DFT results

Compound  Method  Refractive index at 589 nm (along a)  Refractive index at 589 nm (along b)  Refractive index at 589 nm (along c)  lab value
larsenite (PbZnSiO4)  r2SCAN shifted to the HSE06 gap  1.92  1.94  1.93  refractive index 1.95 (larsenite, at 589 nm, single mean value for anisotropic crystal), refractive index 1.95 (larsenite, at 589 nm)